Simulation summary

| Formula | Symmetry | Functional | Result |
|---|---|---|---|
| CuAgSb2O4 | P1 | DFT (r2SCAN) | D_calc 5.987 g/cm³; ⟨d_NN⟩ 2.017 Å; length of lattice vector a 4.040 Å; b-axis length 5.292 Å; c-axis lattice parameter 7.211 Å; mean distance d_avg of the 3 nearest atoms from the Sb site 2.032 Å |
| Na2CAs2 | I4/mmm | DFT (PBEsol) | D_calc 2.225 g/cm³; ⟨d_NN⟩ 2.261 Å; length of lattice vector a 5.910 Å; c-axis lattice parameter 8.882 Å; mean distance d_avg of the 4 nearest atoms from the Na site 2.988 Å |